| crystal | symmetry | case | functional | remark | σn (direct multiphonon, 450 K, q = 0) [cm²] |
|---|---|---|---|---|---|
| monoclinic HfO2 | P21/c | La on Hf's site next to interstitial Cu, net spin 0 μB at charge 0 and 1 μB at charge -1, in a metastable form at charge 0 | HSE06 + one-dimensional multiphonon theory | one charge is never the lowest (negative U); from an extrapolated curve; near or past the s-wave limit, so it only shows fast capture; such values missed their lab check badly, and real capture can be far faster | 9.8e-15 |